According to r2SCAN+rVV10, substitutional vanadium on the indium site in cubic InP [No. 216] has a distance from the V atom to its nearest neighbour, P (charge +1) of 2.35 Å, a displacement of the V atom from the lattice site (charge +1) of 0.06 Å, a distance from the V atom to its nearest neighbour, P (charge 0) of 2.40 Å and a displacement of the V atom from the lattice site (charge 0) of 0.07 Å.